| formula | space group | system | theory | remark | result |
|---|---|---|---|---|---|
| ordered HgSe0.75S0.25 | P-43m, No. 215 | - | PBEsol | - | atomic volume 28 A^3/atom |
| LaPt2Zn3 | P6/mmm, No. 191 | - | PBE | - | density of states N(E) averaged over approximately EF ± 0.4 eV 0.468 states/eV per atom |
| IrMo2RuSi8 | Cmmm, No. 65 | - | PET-OMAD-S (machine-learned potential) | - | formation energy from the elements -0.3 eV/atom |
| Ga3K | Fm-3m, No. 225 | - | PBEsol | - | calculated density 4.813 g/cm³; avg. NN distance rNN 3.030 Å; a-axis lattice constant 6.997 Å; Ga–neighbour distance averaged over the 8 closest atoms 3.030 Å |
| (001) zinc metasilicate surface | C2/m, No. 12 | 16.6 Å film | WC | - | E_vac − E_CBM 4.8 eV |
| (11-20) CuPt-type In0.5Al0.5P surface | - | 6.0 Å film | PBEsol | - | surface formation energy 0.9 J m-2 |
| CsInMoWO8 | P3m1 | neutral O vacancy (site 4 of 4), 36-atom cell, from the pure elements | PBE | - | energy of formation 4.1 eV |
| C5Hf3N3Nb5 | Amm2, No. 38 | - | PBEsol | - | density of states N(E) averaged over approximately EF ± 0.4 eV 0.310 states/eV per atom |
| (11-20) Al2CTe surface | R3m, No. 160 | 16.3 Å film | r²SCAN+SOC | doubtful: it includes the strain energy of another functional's geometry | surface formation energy 0.1 J m-2 |
| AlAs3Ga3In2P3 | Cm, No. 8 | - | PBEsol | - | P–neighbour distance averaged over the 4 closest atoms 2.416 Å; As–neighbour distance averaged over the 4 closest atoms 2.521 Å |
| (001) rock salt rubidium chloride surface | - | 13.1 Å film | PBEsol | - | IP 6.1 eV |
| MoSTe | - | neutral molybdenum monovacancy in a sheet, under +1% of biaxial strain in its plane, 36-atom cell | HSE06 | - | calculated gap between the highest occupied and lowest unoccupied levels 0.469 eV |